Calculated properties

compound & system & theory & single-atom (Einstein) wavenumber (stiffest axis, with all other atoms held) [cm-1] & single-atom (Einstein) wavenumber (middle axis, with all other atoms held) [cm-1] & single-atom (Einstein) wavenumber (softest axis, with all other atoms held) [cm-1] \\
\hline
aluminum nitride & B_Al-Va_N pair, charge +1, Cs symmetry, atom: the defect's B, with 3 N as neighbours & DFT (r2SCAN) & 808 & 805 & 632 \\